Calculations on TaNbC₂ [Imm2, No. 44] with DFT-PBE yield a density of states within about 0.2 eV of the Fermi level of 0.838 states/eV per atom and a mean Fermi velocity of 3.143 10⁵ m/s.
With DFT (LDA), we obtain for purple plague (AuAl₂) (pressurized to 8 GPa) a density of states within about 0.2 eV of the Fermi level of 0.293 states/eV per atom and a mean Fermi velocity of 10.94 10⁵ m/s.
Calculations on RhAl5 [Amm2] (-1.5% uniaxial strain along [010]) with DFT-PBEsol yield a density of states within about 0.2 eV of the Fermi level of 0.422 states/eV per atom, an energy relative to the unstrained cell of 1.450 meV/atom and a uniaxial stress, positive in tension of -1.883 GPa.
With vdW-DF, we obtain for CoCu₃ [Cmme, No. 67] a density of states within about 0.2 eV of the Fermi level of 0.640 states/eV per atom, a spin polarisation near the Fermi level of -51.39 % and a largest spin moment on one atom of 1.724 μB.
With DFT-r2SCAN, we obtain for Co₂NiGe [Fm3̄m, No. 225] a density of states within about 0.2 eV of the Fermi level of 0.743 states/eV per atom, a mean Fermi velocity of 3.223 10⁵ m/s, a spin polarisation near the Fermi level of -52.48 % and a largest spin moment on one atom of 1.423 μB.
Calculations on ZrAlB₄ [Pmmm, No. 47] with RPBE yield a density of states within about 0.2 eV of the Fermi level of 0.158 states/eV per atom.
Calculations on ScTaSe₂Te₂ [P6̄m2, No. 187] with LAK yield a density of states within about 0.2 eV of the Fermi level of 0.799 states/eV per atom.
Calculations on Co2Cu2AlGaAs2 [Pm] (+2.4% biaxial strain in the (100) plane) with DFT-r2SCAN yield a density of states within about 0.2 eV of the Fermi level of 0.400 states/eV per atom.
With DFT (LDA), we obtain for K₂InGaCl₆ [Fm3̄m, No. 225] (constrained to the K₂AuGaCl₆ lattice) (remark: doubtful) a density of states within about 0.2 eV of the Fermi level of 0.051 states/eV per atom.
With DFT (LDA), we obtain for PtAuNi₂Si₂ [P3m1, No. 156] (ε_biax = -1% in the (0001) plane) a density of states within about 0.2 eV of the Fermi level of 0.383 states/eV per atom, an energy relative to the unstrained cell of 1.996 meV/atom and a mean in-plane stress, positive in tension of -2.251 GPa.
With DFT (LDA), we obtain for GePbCSn [P3m1, No. 156] a density of states within about 0.2 eV of the Fermi level of 0.551 states/eV per atom and a mean Fermi velocity of 6.082 10⁵ m/s.
Calculations on Ni₄GeSi₃ [Pm, No. 6] (uniaxially strained by +0.75% along [001]) with r2SCAN+rVV10 yield a density of states within about 0.2 eV of the Fermi level of 0.258 states/eV per atom.
Calculations on HfTiSi₂ [R3̄m, No. 166] with DFT-PBE (remark: doubtful) yield a density of states within about 0.2 eV of the Fermi level of 0.212 states/eV per atom.
Calculations on In₃SbBi₂ [P3m1, No. 156] with DFT-PBE (remark: doubtful) yield a density of states within about 0.2 eV of the Fermi level of 0.072 states/eV per atom.
With DFT-PBEsol, we obtain for W₆RhPt [P4/mmm, No. 123] (ε_biax = -1% in the (001) plane) a density of states within about 0.2 eV of the Fermi level of 0.855 states/eV per atom, an energy relative to the unstrained cell of 2.921 meV/atom and a mean in-plane stress, positive in tension of -3.249 GPa.
With DFT-PBE, we obtain for TaMo₂N₃ [P3̄m1, No. 164] (pressurized to 9 GPa) a density of states within about 0.2 eV of the Fermi level of 0.566 states/eV per atom.